Calculated properties

Calculations on gaseous BH3(OMe2) (name: (dimethyl ether)trihydridoboron) with PBE0-D3(BJ)//ωB97X-D3(BJ) (remark: not checked against measurements; the ion is at best metastable; a dipole-bound anion wouldn't show in this basis) yield an adiabatic electron affinity (optimised anion fragmented but still loosely held together) of -0.38 eV.
With DFT-r2SCAN, we obtain for interstitial Cl in amorphous In-Ga-Zn oxide (In:Ga:Zn = 4:2:3) (at a site where it rests at charge -1 as a chloride ion, with Cl bonded to Zn at 2.61 Å, In at 2.61 Å, In at 2.87 Å, In at 2.90 Å, Fermi level at the conduction band minimum, against ½Cl2) (remark: a learned potential made the glass; not checked against measurements; one site in one model) a defect formation energy, q = -1 of -0.54 eV.
With transition-state theory on r2SCAN-D4//PBE0-D3(BJ), we obtain for the gas-phase reaction V(OMe)4 + NH3 → V(NH2)(OMe)3 + MeOH (remark: not checked against measurements; the saddle lies below the separated products; the barrier from the reactants' complex may be much higher) a log10 of the reaction frequency per molecule (s⁻¹) in 100 Pa of co-reactant at 200 °C of -3.3, a log10 of the reaction frequency per molecule (s⁻¹) in 100 Pa of co-reactant at 300 °C of -2.3 and a log10 of the reaction frequency per molecule (s⁻¹) in 100 Pa of co-reactant at 400 °C of -1.5.
Calculations on a Zn atom (neighbours O at 1.87, 2.02, 2.08 and 2.20 Å; H at 1.69 Å; nearest metal In at 2.90 Å; 1.69 Å from the defect) at interstitial H (charge 0; as H on metal; nearest metals Zn at 1.7 Å, In at 2.4 Å, Zn at 2.7 Å, Zn at 3.0 Å and Zn at 3.8 Å) in InGaZnO4 (amorphous, low density, 5.53 g/cm³) with DFT-r2SCAN (remark: a learned potential made the glass; the structure isn't a minimum in HSE06; this form is never the stable one in HSE06) yield a s-channel spin population in the atom's projector augmented-wave sphere of -0.013 electrons, a p contribution to the atom's net spin in its projector augmented-wave (PAW) sphere of 0.013 electrons and a spin-up minus spin-down d occupation in the atom's PAW sphere of 0.094 electrons.
With binary-encounter-Bethe (BEB) theory on Hartree-Fock orbitals with an ωB97M-V threshold, we obtain for gaseous NHMe (name: methylaminyl radical) (remark: not checked against measurements; its ionization threshold is unsure) an electron-impact ionisation rate coefficient for Maxwellian electrons at kT = 2 eV of 6.6e-17 m³/s, an electron-impact ionisation rate coefficient for Maxwellian electrons at kT = 3 eV of 6.5e-16 m³/s, an electron-impact ionisation rate coefficient for Maxwellian electrons at kT = 5 eV of 5e-15 m³/s and an electron-impact ionisation rate coefficient for Maxwellian electrons at kT = 10 eV of 3e-14 m³/s.
Calculations on an R-type GaSe bilayer shifted halfway from AbbA BccB to AbbA CaaC stacking (sites labeled bottom to top, uppercase for anions, carriers induced equally by top and bottom gates, Fermi-Dirac occupations at 300 K, frozen geometry) with r2SCAN+rVV10 (remark: not checked against measurements) yield an electronic free energy relative to AbbA BccB stacking with 3×10¹³ electrons per cm² of 13.91 meV per unit cell.
Calculations on an In atom (bonded to 5 O and 1 H; to 5 O without the defect; 2.10 Å from the defect) at interstitial H (charge -1; as H on metal; nearest metals Zn at 1.6 Å, In at 2.1 Å, Zn at 2.6 Å, Zn at 2.7 Å and Zn at 3.1 Å) in amorphous indium gallium zinc oxide with an atomic ratio of In:Ga:Zn = 3:1:2 with HSE06 on r2SCAN geometries (remark: such values missed their lab check, which had only other elements; a learned potential made the glass; usually not the lowest form at this charge) yield a ¹¹⁵In NQCC (C_Q) of -121 MHz.
Calculations on a single Zn interstitial in amorphous SiOₓ, x = 1.75 (q = 0, cell-to-cell mean) with HSE06 on r2SCAN geometries (remark: not checked against measurements; the glass is a bond-switching model) yield an activation barrier for moving 10 Å from the ground-state site of 1.28 eV.
Calculations on Be-doped rock-salt MgO (2 Be replacing Mg in 16 formula units) (lowest arrangement found, stress-free, space group Cc, pseudocubic axes a ≤ b ≤ c) with r2SCAN+rVV10 (remark: not checked against measurements) yield an a-axis length of 4.154 Å, a lattice constant b of 4.166 Å, a c of 4.191 Å, a unit-cell volume per formula unit (V/Z) of 18.13 Å³ and a max. cell-angle deviation from 90° of 0.5 deg.
With transition-state theory on optB88-vdW//r2SCAN+rVV10, we obtain for the reaction [C2H3O2]* + Mo(C6H6)2 → [C2H3O2]Mo(C6H6)* + C6H6 at a full inhibitor layer of acetic acid (bound by AcOH → C2H3O2* + ½ H2; 5.6 per nm²) on bare TiN(100) (1.78 nm² cell, gas at 10 Pa) (remark: not checked against measurements; a structure isn't fully relaxed; from a constrained structure, not a true saddle; with estimated vibrations) a log10 of net reaction events per site per second at 150 °C, disregarding competing reactions of -35.3, a log10 of net reaction events per site per second at 250 °C, disregarding competing reactions of -28.5 and a log10 of net reaction events per site per second at 350 °C, disregarding competing reactions of -23.9.
Calculations on a surface Ru atom (bonded to 6 Al and 4 Ru, and to C of the adsorbate; 0.1 Å above the adsorbate-free surface's top heavy atom; one of 2 alike) beside reacted CF2 (split into CF (on Ru) and F (on Al)) on bare (110) face of RuAl (at a coverage of 1.00/nm²) with r2SCAN ΔSCF on r2SCAN+rVV10 geometries (remark: its lab check passed, but had no case like this; other products may be lower) yield an EB(Ru 3d5/2) − EB(substrate Ru 3d5/2) of 0.46 eV, a Ru 3d5/2 XPS shift due to initial-state effects, measured from the substrate's own peak of 0.44 eV and a final-state component of the Ru 3d5/2 CLS (referenced to the substrate line) of 0.02 eV.
Calculations on the gas-phase reaction e + Zr(O)H2 → ZrH2 + O⁺ + 2e with r2SCAN-D4//ωB97X-D3(BJ) (remark: not checked against measurements) yield a thermodynamic threshold (T = 0 K) of 21.54 eV.
With HSE06-D3(BJ)//r2SCAN+rVV10, we obtain for the etch step *Hf + *OH + HCl(g) → *Hf-Cl + H2O(g) (HCl turning OH into H2O) on aminated monoclinic HfO2(001), with 3.8 bridging NH2 and 3.8 bridging OH per nm² (surface area of 1.06 nm² per cell) (remark: not checked against measurements; other bonds change too; the surface is metastable, as it has a lower form) an ETS − E_products(ads) of 1.28 eV and an overall barrier including desorption (largest rise from any state to a later one) of 2.07 eV.
Calculations on the H adatom on Ru(0001) at an initial EtCp coverage of 1.3 nm⁻² (in-plane cell area 1.59 nm²) with rev-vdW-DF2 (remark: this method missed its lab check on clean surfaces) yield an energy of formation from H2(g) of -0.57 eV.
With r2SCAN+rVV10, we obtain for one Pd atom on free-standing pristine monolayer WSe2 in the 1H phase, under 4% biaxial tension (at the highest point of the minimum-energy path through the sheet) a magnitude of z relative to the sheet midplane of 0.79 Å, a Bader charge of Pd of -0.17 e, a Hirshfeld spin moment of Pd of 0.02 μB, a total magnetic moment of 0 μB, a d_min(Pd–Se) of 2.40 Å and a d_min(Pd–W) of 2.52 Å.
With scalar-relativistic MP2, we obtain for an isolated pair of neutral Pd and Pb atoms (lowest electronic state found, head-on collision, by centre-of-mass energy) (remark: not checked against measurements; lacks spin-orbit coupling, which matters here) a classical turning point at 1 eV of 1.943 Å, a classical turning point at 3 eV of 1.873 Å, a classical turning point at 10 eV of 1.724 Å, a classical turning point at 30 eV of 1.530 Å and a classical turning point at 100 eV of 1.268 Å.
Calculations on gaseous GaCl3(NHMe2) (name: trichloro(dimethylamine)gallium) with ωB97M-V//ωB97X-D3(BJ) yield a Ga 4s character of the excess-electron orbital in the relaxed anion of 40 %, a Cl 3p character of the excess-electron orbital in the relaxed anion of 36 %, a Ga 4p character of the excess-electron orbital in the relaxed anion of 15 %, a share of the attached electron's orbital in the relaxed anion not accounted for by the isolated atoms' occupied shells of 5 % and an RMS radius of the excess-electron orbital in the relaxed anion of 2.2 Å.
With rev-vdW-DF2//r2SCAN+rVV10, we obtain for CHF3* on hexagonal La2O3(0001) hydroxylated to 10.0 OH per nm² (coverage 0.83 × 10¹⁴ cm⁻², molecular state) (remark: not checked against measurements; one of several forms of this termination; the surface is metastable, as it has a lower form) an energy of adsorption, negative when adsorption is favorable of -0.32 eV.
With harmonic transition-state theory on optB88-vdW//rev-vdW-DF2, we obtain for *TaI3 → *TaI2 + *I on Al3Ta(110) (Al-terminated) (remark: the same calculation in rev-vdW-DF2 missed its lab check on barriers) a log10 of the forward rate coefficient in s⁻¹ at 200 °C of 8.5, a log10 of the forward rate coefficient in s⁻¹ at 300 °C of 9.2, a log10 of the forward rate coefficient in s⁻¹ at 400 °C of 9.6 and a common logarithm of the rate constant of the back reaction in s⁻¹ per site, at 300 °C and unit coverages of 8.7.
With ωB97X-D3(BJ), we obtain for gaseous B2H6 (name: diborane) a zero-point energy EZP of 1.725 eV, a lowest harmonic wavenumber ν̃_min of 354 cm-1 and a highest harmonic frequency ω_max of 2725 cm-1.
Calculations on substitutional magnesium at the Hf site in the 180° polarization domain wall lying on (010) in Pca2_1 Hf0.5Zr0.5O2 (tetragonal distortion pattern retained, polar layers in registry, cations ordered in alternating (001) planes, q = -2, defect at fractional coordinates (0, 0, 0) of the nonpolar parent, 53 Å² of wall per defect, wall migration without O atoms leaving their cation tetrahedra) with HSE06 on r2SCAN+rVV10 geometries (remark: not checked against measurements) yield a pristine-wall migration barrier for the same area of wall of 0.145 eV.
Calculations on gaseous GeMe(NMe2) (name: (dimethylamido)(methyl)germanium) with B2GP-PLYP-D3(BJ)//ωB97X-D3(BJ) (remark: not checked against measurements) yield an IP_vert of 8.17 eV, an adiabatic ionization energy (AIE) of 7.77 eV, an adiabatic electron affinity (AEA) of 0.03 eV and a VDE (anion) of 0.37 eV.
Calculations on a B_Si center in 4H-SiC in P6_3mc, #186 (4H polytype, charge -1, on the Si site with 4 C at 1.89 to 1.90 Å, atom: C with 1 B at 1.78 Å and 3 Si at 1.88 Å, 1.8 Å from the defect) with PBEsol ΔSCF on r2SCAN geometries (remark: such values missed their lab check) yield a C 1s XPS chemical shift vs. the equivalent site in the defect-free crystal of -0.62 eV and a C 1s binding energy minus its site-averaged value in the defect-free lattice of -0.64 eV.
With ωB97M(2)//PBE0-D3(BJ), we obtain for the gas-phase reaction Ti(NMe2)4(PMe3) → Ti(NMe2)4 + PMe3 (remark: not checked against measurements) a ΔH_diss(298 K) of the bond of 22.1 kJ mol⁻¹.